Computed values

hexagonal Pt2 Sn3 (P6₃/mmc), r2SCAN structure by LAK => G/A (ballistic) across (0001) 0.373 ×10¹⁵ S/m², G/A (ballistic) across (101̄0) 0.558 ×10¹⁵ S/m², G/A (ballistic) across (112̄0) 0.569 ×10¹⁵ S/m², G/A (ballistic) across (101̄1) 0.544 ×10¹⁵ S/m²
the reaction SiF2(CH3)2* → SiF(CH3)2* + F* on Ru(0001) by r2SCAN+rVV10//rev-vdW-DF2 (remark: not checked against measurements) => reaction energy for separately adsorbed reactants and products 0.17 eV
reaction Ti(CH3CH(CH3)O)3(NH)* + H* → Ti(CH3CH(CH3)O)2(NH)* + CH3CH(CH3)OH* on N/Ti-terminated TiN(100) by r2SCAN+rVV10//rev-vdW-DF2 (remark: this method puts whole depositions too far uphill) => reaction energy for separately adsorbed reactants and products 1.51 eV
Langmuir–Hinshelwood step cyclo[C(CHCH₂)CHCHCHCH](a) + O(a) → cyclo[C(CHCH)CHCHCHCH](a) + OH(a) over Co(0001) by rev-vdW-DF2 => breaking C-H bond distance at the TS 1.46 Å, hydrogen-oxygen distance in the activated complex (bond being formed) 1.25 Å, magnitude of the TS imaginary frequency with the slab atoms held fixed 1501 cm⁻¹, net atomic Bader charges summed over the adsorbate in the transition state -1.58 e, zero-point energy correction to the forward activation energy -0.15 eV
non-crystalline SiO₂ with 4.1 surface OH groups per square nanometer, bis(ethylcyclopentadienyl)ruthenium adsorbed on a full inhibitor layer of (3-aminopropyl)triethoxysilane (bound by APTES + H* → SiC7H18NO2* + C2H6O; 1.4 per nm²), less one molecule per cell,, 1.45 nm² cell, gas at 10 Pa by transition-state theory on ωB97M-V//r2SCAN+rVV10 (remark: not checked against measurements; one patch of a glass that a learned potential made; the slab has a lower form; with estimated vibrations) => log10(θ) at adsorption-desorption equilibrium for the intact molecule, 250 °C, reactions ignored -2.7
cubic rhodium silicide (P2₁3), free-standing [110] nanowire (d = 0.86 nm), 30 atoms per repeat, as Rh15Si15 by RPBE on rescaled r2SCAN geometries (remark: this method missed its lab check on elements' work functions) => work function Φ 4.59 eV
non-crystalline Al₂O₃ with 7.2 surface OH groups per square nanometer, reaction O-H* + MoCp2H2 → O-MoH2(C5H5)* + CpH (MoCp2H2 = bis(cyclopentadienyl)dihydridomolybdenum) at a full inhibitor layer of bis(dimethylamino)dimethylsilane (bound by SiMe2(NMe2)2 + H* → SiC4H12N* + C2H7N; 1.8 per nm²), 1.11 nm² cell by r2SCAN+rVV10 (remark: one patch of a glass that a learned potential made; the slab has a lower form) => d(H–C) of the reacting pair at the TS 1.34 Å, d(Mo–O) of the reacting pair at the TS 1.98 Å, d(O–H) of the reacting pair at the TS 1.27 Å, TS Mo–C distance (reacting, shortest of 5) 2.45 Å, maximum reacting Mo-C separation at the transition state among 5 3.67 Å
amorphous ternary oxide containing indium and zinc in a mole ratio of 2 to 1, O atom (bonded to 2 In and 2 Zn; 3.74 Å from the defect) at an O vacancy holding two H (charge 0; as two H on metals; the missing O was bonded to 2 In and 2 Zn; nearest metals In at 2.1 Å, Zn at 2.2 Å, Zn at 2.3 Å, In at 2.3 Å and Zn at 3.3 Å) by LAK on r2SCAN geometries (remark: such values missed their lab check; a learned potential made the glass) => ¹⁷O NMR quadrupolar coupling parameter C_Q 2.40 MHz
CH₃CH₂CH* ⟶ CH₃CH₂C* + H* at the Ni-terminated (100) facet of δ-phase Ni₂Si (lattice constants b < a < c) by rev-vdW-DF2 (remark: not checked against measurements) => reaction energy for separately adsorbed reactants and products 0.21 eV
W substituting for Mo in free-standing monolayer 2H-MoS₂ by DFT-HSE06 (remark: a lower bound, as the guest's own compounds aren't counted; not checked against measurements) => defect formation energy in the neutral charge state, Mo-rich limit, bulk bcc W as the W reservoir 0.16 eV, defect formation energy in the neutral charge state, S-rich limit, bulk bcc W as the W reservoir -2.76 eV
(3̄01) twinning interface in monoclinic HfO₂ by DFT-PBEsol (remark: not checked against measurements; a lower structure may exist) => W_sep (work of separation) 2.48 J m-2
gas-phase dissociation SiH3(OEt) → SiH2(OEt) + H by B2GP-PLYP-D3(BJ)//ωB97X-D3(BJ) (remark: not checked against measurements) => energy required to break the bond at T = 0 K 3.84 eV
gallium nitride, (B_Ga–Nᵢ) defect complex, charge +1, spin 1, about Cs symmetry, nucleus: Ga with 4 N at 1.96 to 2.03 Å, 3.37 Å from the atom with the most spin by DD-PBE0 on HSE06 geometries => C_Q(⁶⁹Ga) -9.63 MHz, spin-up minus spin-down electron count in the atom's Voronoi cell 0.003 electrons
a-InGaZnO₄ (cooling rate 270 K/ps), O atom (bonded to 1 In and 2 Ga; 3.03 Å from the defect) at interstitial H (charge +1; as a hydroxyl; nearest metals Zn at 2.4 Å, Zn at 2.6 Å, In at 2.7 Å, Ga at 3.0 Å and In at 3.0 Å) by LAK on r2SCAN geometries (remark: such values missed their lab check; a learned potential made the glass; includes a lasting rearrangement of the glass) => ¹⁷O NMR quadrupolar coupling parameter C_Q 4.90 MHz
beta-gallium oxide, (Al_Ga–V_Ga) defect complex, charge -1, spin 1, on the Ga site with 4 O at a mean 1.84 Å and the Ga site with 4 O at a mean 1.84 Å, about C2h symmetry, nucleus: Ga with 4 O at 1.82 to 1.88 Å, 3.23 Å from the atom with the most spin, mean of 4 alike by DFT-HSE06 (remark: the isotropic part lacks core polarization) => smallest-magnitude principal value of the ⁶⁹Ga hyperfine tensor -1.16 MHz, intermediate-magnitude principal value of the ⁶⁹Ga hyperfine tensor -1.73 MHz, principal value of A(⁶⁹Ga) with the greatest magnitude -1.80 MHz
hydrogen-terminated Si(001) 2×1 surface, band of the wag of GeH2 bonded to two Si (mixed with the twist of GeH2 bonded to two Si; 2 modes per cell) at the reacting site before the step H* + H* → H2(g) (with one atom from each of two neighbouring top atoms that aren't dimerised (GeH-H and GeH-H); each site atom also has an outer H), 2.4 nm² cell by rev-vdW-DF2 => intensity-weighted mean harmonic frequency 566 cm⁻¹
amorphous multicomponent oxide with In, Ga and Zn cations in a mole ratio of 4:2:3, O atom (neighbours In at 2.10 Å (which has 5 O), In at 2.18 Å (5 O), In at 2.18 Å (5 O), In at 2.52 Å (6 O); 2.43 Å from the defect) at an O vacancy holding two H (charge 0; as two H on metals; the missing O was bonded to 3 In; nearest metals In at 1.9 Å, In at 2.2 Å, In at 2.3 Å, Zn at 2.9 Å and Zn at 3.2 Å) by r2SCAN ΔSCF (remark: not checked against measurements; a learned potential made the glass) => O 1s XPS binding energy shift vs. the mean over O atoms in the defect-free film -0.73 eV
gas-phase reaction Si2H6 + H2O → SiH2(SiH3)(OH) + H2 by transition-state theory on ωB97M-V//PBE0-D3(BJ) (remark: not checked against measurements; the barrier from the reactants' complex may be much higher) => log10 of the pseudo-first-order rate coefficient (s⁻¹) at 200 °C under 100 Pa of the co-reactant -13.4, log10 of the pseudo-first-order rate coefficient (s⁻¹) at 300 °C under 100 Pa of the co-reactant -10.5, log10 of the pseudo-first-order rate coefficient (s⁻¹) at 400 °C under 100 Pa of the co-reactant -8.4
an adlayer of CN on Si-terminated tetragonal WSi2(112), 1.24 nm² cell by RPBE//rev-vdW-DF2 (remark: not checked against measurements) => coverage-dependent average formation energy per adsorbate, θ = 0.8 nm⁻², relative to CH₄, NH₃ and H₂ in the gas phase 2.48 eV, coverage-dependent average formation energy per adsorbate, θ = 3.2 nm⁻², relative to CH₄, NH₃ and H₂ in the gas phase 2.70 eV
cubic zirconium nitride (Fm3̄m), bound H–vacancy pair, with the vacancy on the Zr site,, H next to 1 N by PBEsol on rescaled r2SCAN geometries (remark: not checked against measurements) => binding energy of interstitial hydrogen to the vacancy excluding ZPE (positive for attraction) 0.90 eV, E_b(H–vacancy) for interstitial H (positive = bound, incl. r²SCAN ZPE) 0.88 eV
loss of one CH₃CH(CH₂)CH₃ ligand from Al(CH₃CH(CH₂)CH₃)3F* to form Al(CH₃CH(CH₂)CH₃)2F* + CH₃CH(CH₂)CH₃* on the Al-terminated RuAl(100) facet by harmonic transition-state theory on optB88-vdW//rev-vdW-DF2 (remark: the same calculation in rev-vdW-DF2 missed its lab check on barriers; only an estimate, as no saddle converged) => log10 of the forward rate coefficient in s⁻¹ at 200 °C 2.1, log10 of the forward rate coefficient in s⁻¹ at 300 °C 4.0, log10 of the forward rate coefficient in s⁻¹ at 400 °C 5.3, log10 of the backward rate constant in site⁻¹ s⁻¹ at 300 °C and unit coverages 2.4
yttrium-doped wurtzite Al₀.₇₅Sc₀.₂₅N (16.7% of cation sites), (0001) film at -2% biaxial strain, one quasi-random Al28Sc12Y8N48 cell by DFT-r2SCAN (remark: not checked against measurements) => longitudinal wave velocity along the c axis at constant electric displacement 8.26 km s⁻¹
amorphous In-Ga-Zn oxide (In:Ga:Zn = 5:1:6), O atom (bonded to 1 In and 2 Zn; 2.02 Å from the defect) at interstitial H (charge +1; as a hydroxyl; nearest metals Zn at 2.5 Å, Zn at 2.6 Å, In at 2.6 Å, In at 2.6 Å and In at 2.8 Å) by HSE06 on r2SCAN geometries (remark: such values missed their lab check; a learned potential made the glass) => ¹⁷O NMR quadrupolar coupling parameter C_Q 4.02 MHz
decomposition of surface-bound NHN to surface-bound N₂ and hydrogen adatom on Ir(211) by rev-vdW-DF2 => breaking N-H bond distance at the TS 1.22 Å, magnitude of the TS imaginary frequency with the slab atoms held fixed 868 cm⁻¹, net atomic Bader charges summed over the adsorbate in the transition state -0.40 e, zero-point energy correction to the forward activation energy -0.19 eV
gaseous Me2SO, name: dimethyl sulfoxide by ωB97X-D3(BJ) => d(C-H) 1.091 Å, d(C-S) 1.798 Å, distance between S and O 1.484 Å
the reaction SiCl* → Cl* + Si* on Rh(211) by rev-vdW-DF2 (remark: not checked against measurements) => reaction energy for separately adsorbed reactants and products -0.41 eV
gaseous TaF4(hmds), hmds: bis(trimethylsilyl)amido by PBE0-D3(BJ) => closest Ta-F separation between the central atom and its ligands 1.867 Å, largest Ta-F separation between central Ta and a ligand F 1.891 Å, r(Ta-N) between the central atom and the ligand 1.916 Å, intrinsic atomic orbital charge on the central Ta 2.08 e, Bader partial charge on the Ta centre 3.10 e
c-boron nitride, C_N center, charge 0, spin 1/2, about C3v symmetry, nucleus: N with 4 B at 1.53 to 1.58 Å, 2.62 Å from the atom with the most spin, mean of 3 alike by DFT-HSE06 => site-projected net spin of p character (PAW sphere) 0.031 electrons
germanium, S_Ge center, charge +1, 1 unpaired electron, no free-carrier scattering, 1e20 defects/cm³ by PBEsol (partly with r2SCAN force constants) + T-matrix and Boltzmann transport (remark: the same calculation in r2SCAN missed its lab check on dopants that give free carriers; leaves out scattering by the defect's spin or reorientation; from a small supercell, whose images affect the defect strongly; the host's gap nearly or wholly closes in this functional; sensitive to a small gap between the defect's levels) => κ_lat at 300 K with boundary scattering (L = 20 nm) 6.05 W/(m K), κ_lat at 300 K with boundary scattering (L = 100 nm) 11.3 W/(m K), κ_lat at 300 K with boundary scattering (L = 1000 nm) 18.7 W/(m K)
amorphous Si2N2O, one Ne atom, at one cell's bottleneck, in a ring of 6 Si, 5 N and 1 O atoms, centred 1.92 Å from the nearest atom of the undisturbed glass, closest contact Ne to O 2.19 Å, at the transition state by r2SCAN+rVV10 (remark: a learned potential made the glass) => largest harmonic wavenumber of the guest species with the host immobilized 430 cm⁻¹, rigid-host harmonic frequency ω of guest mode 2 (in descending order of frequency) 200 cm⁻¹
interstitial Mg in amorphous Zr₂Al₂O₇, charge +2, mean over cells' lowest sites by DFT-r2SCAN (remark: this method missed its lab check; a learned potential made the glass) => shortest interatomic distance from Mg 1.98 Å
the aqueous cleavage of the Si-O bond of Si(OH)3-OH by H2PO4⁻, 3 further explicit waters, etchant at 1 mol/L, associative path by ωB97M-V/C-PCM//B3LYP-D4 (remark: this method missed its lab check) => Gibbs free energy of the reactant complex relative to the separated reactants at 25 °C 4.4 kJ/mol, Gibbs free energy of the first transition state (Si-O bond formation and H transfer) relative to the separated reactants at 25 °C 56.2 kJ/mol, relative Gibbs energy of the intermediate adduct (25 °C, separated reactants taken as zero) 43.4 kJ/mol, Gibbs free energy of TS2 (Si–O bond cleavage) relative to the separated reactants at 25 °C 48.2 kJ/mol, Gibbs free energy of the product complex relative to the separated reactants at 25 °C -5.6 kJ/mol